Calculated properties

r2SCAN+U predicts that orthorhombic LiV2O5 [No. 62] has a bulk modulus B of 74 GPa.

r2SCAN predicts that Cs3CuO3 [P-1] has a net spin moment of 0.00 μB/atom.

r2SCAN gives LaCrS3 [Pnma] a maximum magnetic moment on an individual atom of 2.72 Bohr magnetons, a magnetisation μ0M of 0.00 T and an energy of the lowest non-ferromagnetic order relative to the ferromagnetic state of -4 meV per magnetic atom.

r2SCAN+rVV10 gives Y2HfS5 [Pnma] a bulk modulus B of 95 GPa.